Calculated properties

Ti3Hg3B4 [P-3m1] | a learned potential, on a structure that the potential relaxed and DFT didn't | volume of the MLFF-optimized structure without DFT optimization 12.87 Å^3/atom | ΔE$_f$ with both energy and relaxation from an ML potential instead of DFT -0.660 eV atom⁻¹ | MLIP energy above competing phases (MLIP-relaxed structure, no DFT relaxation) 9 meV atom⁻¹
Ca2HfGeO6 [P21/c] | a learned potential, on a structure that the potential relaxed and DFT didn't | volume of the MLFF-optimized structure without DFT optimization 11.42 Å^3/atom | ΔE$_f$ with both energy and relaxation from an ML potential instead of DFT -3.192 eV atom⁻¹ | MLIP energy above competing phases (MLIP-relaxed structure, no DFT relaxation) 34 meV atom⁻¹
trigonal TiBa$_3$O$_6$ [P3$_1$, #144] | a learned potential, on a structure that the potential relaxed and DFT didn't | volume of the MLFF-optimized structure without DFT optimization 18.26 Å^3/atom | ΔE$_f$ with both energy and relaxation from an ML potential instead of DFT -2.897 eV atom⁻¹ | MLIP energy above competing phases (MLIP-relaxed structure, no DFT relaxation) 92 meV atom⁻¹